Simulation summary

PET-OMat-S (machine-learned potential) run on Ca4Au5Si3 (calcium gold silicide) [Cm], Sb_Si (site 3 of 3), 1 in 9 finished: substitution energy E_sub = -0.06 eV
SevenNet-l3i5 (machine-learned potential) run on Zr2Ni2In [Cmmm] finished: lowest zone-center optical phonon frequency (negative if imaginary) = 77.04 cm^-1
DFT-r2SCAN run on β-PbO2 [P42/mnm], Cl_O, 1 in 16 finished: substitution energy E_sub = 0.70 eV
HSE12 run on Hf2Nb2VC5 [R3m], W substituting for V, 1 in 4 finished: near-Fermi-level density of states (DOS, window half-width ≈ 0.4 eV) = 0.189 states/eV per atom